{"compound": "gaseous AsF4", "system": "name: arsenic tetrafluoride", "method": "binary-encounter-Bethe (BEB) theory on G0W0 levels//ωB97X-D3(BJ)", "remark": "not checked against measurements", "electron-impact total ionization cross section (TICS) at 12 eV [Å²]": 0.00696, "electron-impact total ionization cross section (TICS) at 15 eV [Å²]": 0.0934, "electron-impact total ionization cross section (TICS) at 20 eV [Å²]": 0.968, "electron-impact total ionization cross section (TICS) at 30 eV [Å²]": 3.28, "electron-impact total ionization cross section (TICS) at 50 eV [Å²]": 5.86, "electron-impact total ionization cross section (TICS) at 70 eV [Å²]": 6.97}
{"compound": "gaseous GaCl3(OMe2)", "system": "name: trichloro(dimethyl ether)gallium", "method": "binary-encounter-Bethe (BEB) theory on G0W0 levels//ωB97X-D3(BJ)", "remark": "not checked against measurements", "electron-impact total ionization cross section (TICS) at 12 eV [Å²]": 0.264, "electron-impact total ionization cross section (TICS) at 15 eV [Å²]": 2.60, "electron-impact total ionization cross section (TICS) at 20 eV [Å²]": 7.14, "electron-impact total ionization cross section (TICS) at 30 eV [Å²]": 13.6, "electron-impact total ionization cross section (TICS) at 50 eV [Å²]": 18.9, "electron-impact total ionization cross section (TICS) at 70 eV [Å²]": 20.0}